DFT results

With r2SCAN, we obtain for ordered Pt3In0.75Al0.25 (P4/mmm, tetragonal) a Bader volume averaged over Pt sites of 17.5 Å^3, a Bader volume averaged over In sites of 12.7 Å^3 and a Bader volume averaged over Al sites of 5.1 Å^3.
Calculations on SrRu2Sn3 (Cmcm, orthorhombic) with r2SCAN yield a Bader volume averaged over Sr sites of 20.1 Å^3, a Bader volume averaged over Ru sites of 21.4 Å^3 and a Bader volume averaged over Sn sites of 23.7 Å^3.
With r2SCAN, we obtain for AgTaF6 (R-3) a Bader volume averaged over Ag sites of 20.7 Å^3, a Bader volume averaged over Ta sites of 8.7 Å^3 and a Bader volume averaged over F sites of 16.2 Å^3.
Calculations on PrCrO4 (I41/amd) with r2SCAN+U yield a Bader volume averaged over Pr sites of 16.5 Å^3, a Bader volume averaged over Cr sites of 7.7 Å^3 and a Bader volume averaged over O sites of 15.9 Å^3.
Calculations on calcium zinc oxysulfide (Cmc2_1, orthorhombic) with r2SCAN yield a Bader volume averaged over Ca sites of 12.9 Å^3, a Bader volume averaged over Zn sites of 12.2 Å^3, a Bader volume averaged over O sites of 15.8 Å^3 and a Bader volume averaged over S sites of 29.5 Å^3.
Calculations on MgRh2Sn (Fm-3m, cubic) with r2SCAN yield a Bader volume averaged over Mg sites of 5.1 Å^3, a Bader volume averaged over Rh sites of 20.2 Å^3 and a Bader volume averaged over Sn sites of 16.6 Å^3.
With r2SCAN, we obtain for HfZr3As2P2 (P3m1, trigonal) a Bader volume averaged over Hf sites of 13.7 Å^3, a Bader volume averaged over Zr sites of 14.0 Å^3, a Bader volume averaged over As sites of 26.1 Å^3 and a Bader volume averaged over P sites of 23.2 Å^3.
With r2SCAN+rVV10, we obtain for K3Na2InBr6 (C2/m) a Bader volume averaged over K sites of 21.6 Å^3, a Bader volume averaged over Na sites of 10.3 Å^3, a Bader volume averaged over In sites of 30.6 Å^3 and a Bader volume averaged over Br sites of 44.6 Å^3.
With r2SCAN, we obtain for BaSr(SeO3)2 (R-3, rhombohedral) a Bader volume averaged over Ba sites of 26.8 Å^3, a Bader volume averaged over Sr sites of 17.1 Å^3, a Bader volume averaged over Se sites of 14.6 Å^3 and a Bader volume averaged over O sites of 17.7 Å^3.
Calculations on La2AgAu4Si3 (P-4m2, tetragonal) with r2SCAN yield a Bader volume averaged over La sites of 21.7 Å^3, a Bader volume averaged over Ag sites of 18.2 Å^3, a Bader volume averaged over Au sites of 23.5 Å^3 and a Bader volume averaged over Si sites of 16.0 Å^3.
Calculations on Y2CoRh (P4/mmm) with r2SCAN yield a Bader volume averaged over Y sites of 15.2 Å^3, a Bader volume averaged over Co sites of 22.1 Å^3 and a Bader volume averaged over Rh sites of 26.6 Å^3.
With r2SCAN+U, we obtain for BiCrAsO6 (C2, monoclinic) a Bader volume averaged over Bi sites of 17.6 Å^3, a Bader volume averaged over Cr sites of 6.8 Å^3, a Bader volume averaged over As sites of 5.9 Å^3 and a Bader volume averaged over O sites of 12.7 Å^3.